First-principles data

crystal & symmetry & system & functional & remark & formation energy with Fermi level in mid gap [eV] & most stable charge with Fermi level in mid gap [e] \\
\hline
MgZn7Se8 & F-43m & C on Zn's site, an ordered alloy, on the 24g site with 4 Se neighbours at a mean 2.46 Å, with the pure elements as reservoirs & rev-vdW-DF2 with HSE06 band edges & not checked against measurements & 6.09 & 0.00 \\